Calculations on the Mg–Cu pair (neutral atoms, isolated) (state: lowest found, energy reference: free atoms) with scalar-relativistic ωB97M-V (remark: not checked against measurements) yield a V(r = 1 Å) of 54.19 eV, a V(r = 1.1 Å) of 33.94 eV, a V(r = 1.2 Å) of 21.79 eV, a V(r = 1.3 Å) of 14.28 eV, a V(r = 1.4 Å) of 9.440 eV and a V(r = 1.5 Å) of 6.208 eV.
With scalar-relativistic Hartree-Fock, we obtain for the Co–In pair (neutral atoms, isolated) (state: lowest found, energy reference: free atoms) (remark: not checked against measurements) a V(r = 2.2 Å) of 1.636 eV.
With scalar-relativistic ωB97M-V, we obtain for the S–Au pair (neutral atoms, isolated) (state: lowest found, energy reference: free atoms) (remark: not checked against measurements) a V(r = 0.3 Å) of 7416.3 eV, a V(r = 0.35 Å) of 4987.0 eV, a V(r = 0.4 Å) of 3463.7 eV, a V(r = 0.45 Å) of 2454.2 eV, a V(r = 0.5 Å) of 1775.9 eV and a V(r = 0.6 Å) of 992.9 eV.
With scalar-relativistic ωB97M-V, we obtain for the Ar–Zr pair (neutral atoms, isolated) (state: lowest found, energy reference: free atoms) (remark: not checked against measurements) a V(r = 2 Å) of 3.149 eV, a V(r = 2.2 Å) of 1.495 eV, a V(r = 2.4 Å) of 0.726 eV, a V(r = 2.6 Å) of 0.400 eV, a V(r = 2.8 Å) of 0.258 eV and a V(r = 3 Å) of 0.184 eV.
Calculations on the Ca–Co pair (neutral atoms, isolated) (state: lowest found, energy reference: free atoms) with scalar-relativistic MP2 (remark: not checked against measurements; less sure, as one determinant describes the pair poorly; far from CCSD(T), as second order isn't enough) yield a V(r = 1.5 Å) of 1.396 eV, a V(r = 1.6 Å) of 0.358 eV, a V(r = 1.8 Å) of -0.082 eV and a V(r = 2 Å) of -0.587 eV.
Calculations on the He–Mo pair (neutral atoms, isolated) (state: lowest found, energy reference: free atoms) with scalar-relativistic MP2 (remark: not checked against measurements) yield a V(r = 0.7 Å) of 73.30 eV, a V(r = 0.8 Å) of 46.32 eV, a V(r = 0.9 Å) of 30.27 eV, a V(r = 1 Å) of 19.84 eV, a V(r = 1.1 Å) of 13.10 eV and a V(r = 1.2 Å) of 8.779 eV.
With scalar-relativistic LDA, we obtain for the Cd–Hf pair (neutral atoms, isolated) (state: lowest found, energy reference: free atoms) (remark: not checked against measurements; lacks spin-orbit coupling, which matters here) a V(r = 1.8 Å) of 8.877 eV, a V(r = 2 Å) of 3.553 eV, a V(r = 2.2 Å) of 1.011 eV, a V(r = 2.4 Å) of -0.156 eV, a V(r = 2.6 Å) of -0.626 eV and a V(r = 2.8 Å) of -0.749 eV.
Calculations on an isolated pair of neutral Li and Ba atoms (lowest electronic state found, relative to the separate atoms) with scalar-relativistic LDA (remark: not checked against measurements) yield a V(r = 0.1 Å) of 11092.3 eV, a V(r = 0.125 Å) of 7677.1 eV, a V(r = 0.15 Å) of 5617.0 eV, a V(r = 0.2 Å) of 3313.5 eV, a V(r = 0.25 Å) of 2088.6 eV and a V(r = 0.3 Å) of 1384.6 eV.
Calculations on the Br–Sn pair (neutral atoms, isolated) (state: lowest found, energy reference: free atoms) with scalar-relativistic PBE0 (remark: not checked against measurements) yield a V(r = 0.7 Å) of 870.1 eV, a V(r = 0.8 Å) of 531.3 eV, a V(r = 0.9 Å) of 325.3 eV, a V(r = 1 Å) of 203.9 eV, a V(r = 1.1 Å) of 131.5 eV and a V(r = 1.2 Å) of 86.61 eV.
With scalar-relativistic Hartree-Fock, we obtain for the Ta–Tl pair (neutral atoms, isolated) (state: lowest found, energy reference: free atoms) (remark: not checked against measurements; lacks spin-orbit coupling, which matters here) a V(r = 2 Å) of 6.165 eV, a V(r = 2.2 Å) of 2.343 eV, a V(r = 2.4 Å) of 0.600 eV and a V(r = 2.6 Å) of -0.096 eV.
With scalar-relativistic PBE0, we obtain for an isolated pair of neutral V and Pb atoms (lowest electronic state found, relative to the separate atoms) (remark: not checked against measurements; lacks spin-orbit coupling, which matters here) a V(r = 1.6 Å) of 16.50 eV, a V(r = 1.8 Å) of 6.645 eV, a V(r = 2 Å) of 1.998 eV, a V(r = 2.2 Å) of 0.009 eV and a V(r = 2.4 Å) of -1.085 eV.
With scalar-relativistic LDA, we obtain for the Ne–Tl pair (neutral atoms, isolated) (state: lowest found, energy reference: free atoms) (remark: not checked against measurements) a V(r = 0.25 Å) of 7781.6 eV, a V(r = 0.3 Å) of 5000.5 eV, a V(r = 0.35 Å) of 3373.4 eV, a V(r = 0.4 Å) of 2365.9 eV, a V(r = 0.45 Å) of 1701.9 eV and a V(r = 0.5 Å) of 1244.1 eV.
Calculations on the Cu–Lu pair (neutral atoms, isolated) (state: lowest found, energy reference: free atoms) with scalar-relativistic MP2 (remark: not checked against measurements) yield a V(r = 1.5 Å) of 11.49 eV, a V(r = 1.6 Å) of 6.806 eV, a V(r = 1.8 Å) of 1.500 eV, a V(r = 2 Å) of -0.932 eV and a V(r = 2.2 Å) of -2.019 eV.
Calculations on the He–Co pair (neutral atoms, isolated) (state: lowest found, energy reference: free atoms) with scalar-relativistic CCSD(T) (remark: not checked against measurements) yield a V(r = 2.2 Å) of 0.448 eV, a V(r = 2.4 Å) of 0.283 eV, a V(r = 2.6 Å) of 0.173 eV and a V(r = 2.8 Å) of 0.102 eV.
Calculations on an isolated pair of neutral Nb and I atoms (lowest electronic state found, relative to the separate atoms) with scalar-relativistic CCSD(T) (remark: not checked against measurements) yield a V(r = 1.4 Å) of 56.81 eV, a V(r = 1.5 Å) of 37.60 eV, a V(r = 1.6 Å) of 24.26 eV, a V(r = 1.8 Å) of 8.913 eV, a V(r = 2 Å) of 1.840 eV and a V(r = 2.2 Å) of -1.595 eV.
Calculations on an isolated pair of neutral Sr and Pb atoms (lowest electronic state found, relative to the separate atoms) with scalar-relativistic MP2 (remark: not checked against measurements) yield a V(r = 1 Å) of 285.5 eV.
Calculations on the P–Ti pair (neutral atoms, isolated) (state: lowest found, energy reference: free atoms) with scalar-relativistic CCSD(T) (remark: not checked against measurements) yield a V(r = 0.15 Å) of 11369.8 eV, a V(r = 0.2 Å) of 6512.5 eV, a V(r = 0.25 Å) of 4148.3 eV, a V(r = 0.3 Å) of 2823.9 eV, a V(r = 0.35 Å) of 1926.9 eV and a V(r = 0.4 Å) of 1353.7 eV.
With scalar-relativistic MP2, we obtain for the Y–Xe pair (neutral atoms, isolated) (state: lowest found, energy reference: free atoms) (remark: not checked against measurements; less sure, as one determinant describes the pair poorly) a V(r = 2 Å) of 9.514 eV.
With scalar-relativistic MP2, we obtain for an isolated pair of neutral Co and Re atoms (lowest electronic state found, relative to the separate atoms) (remark: not checked against measurements; lacks spin-orbit coupling, which matters here; far from CCSD(T), as second order isn't enough) a V(r = 1.3 Å) of 23.73 eV, a V(r = 1.4 Å) of 11.80 eV, a V(r = 1.5 Å) of 4.647 eV and a V(r = 1.8 Å) of -0.652 eV.
With scalar-relativistic LDA, we obtain for the Mg–In pair (neutral atoms, isolated) (state: lowest found, energy reference: free atoms) (remark: not checked against measurements) a V(r = 1.8 Å) of 4.906 eV, a V(r = 2 Å) of 2.103 eV, a V(r = 2.2 Å) of 0.582 eV, a V(r = 2.4 Å) of -0.206 eV, a V(r = 2.6 Å) of -0.573 eV and a V(r = 2.8 Å) of -0.702 eV.
Calculations on an isolated pair of neutral Ag and Tl atoms (lowest electronic state found, relative to the separate atoms) with scalar-relativistic r2SCAN (remark: not checked against measurements) yield a V(r = 0.4 Å) of 8407.1 eV, a V(r = 0.45 Å) of 5870.4 eV, a V(r = 0.5 Å) of 4235.5 eV, a V(r = 0.6 Å) of 2365.9 eV, a V(r = 0.7 Å) of 1368.6 eV and a V(r = 0.8 Å) of 811.8 eV.
Calculations on the Ne–Lu pair (neutral atoms, isolated) (state: lowest found, energy reference: free atoms) with scalar-relativistic PBE0 (remark: not checked against measurements) yield a V(r = 1.2 Å) of 32.33 eV, a V(r = 1.3 Å) of 21.10 eV, a V(r = 1.4 Å) of 13.69 eV, a V(r = 1.5 Å) of 8.877 eV, a V(r = 1.6 Å) of 5.780 eV and a V(r = 1.8 Å) of 2.555 eV.
Calculations on the Ta–Re pair (neutral atoms, isolated) (state: lowest found, energy reference: free atoms) with scalar-relativistic PBE0 (remark: not checked against measurements; lacks spin-orbit coupling, which matters here) yield a V(r = 1.8 Å) of -1.819 eV and a V(r = 2 Å) of -3.518 eV.
Calculations on the P–Y pair (neutral atoms, isolated) (state: lowest found, energy reference: free atoms) with scalar-relativistic Hartree-Fock (remark: not checked against measurements) yield a V(r = 1.8 Å) of 3.953 eV, a V(r = 2 Å) of 0.767 eV and a V(r = 2.2 Å) of -0.606 eV.